DFT results

Calculations on OsIr2ZnGa2Ge2 (P-4n2) with r²SCAN yield a calculated energy band gap of 0.15 eV.
Calculations on BiTiSbO6 (P312, #149) with vdW-DF-cx yield a net magnetic moment μ of 0.00 Bohr magnetons per atom.